Task: estimate the r2SCAN+rVV10 result for strontium-doped HfO2 in the polar Pca2_1 phase, Sr on 6.25% of cation sites with compensating V_O on 3.12% of O sites ((111) film at -2% biaxial strain, one quasi-random Hf30Sr2O62 cell).
Answer: effective coordination number of Sr 6.4, mean bond length of Sr 2.445 Å, effective coordination number of Hf 6.5, mean bond length of Hf 2.110 Å, effective coordination number of O 3.3 and mean bond length of O 2.113 Å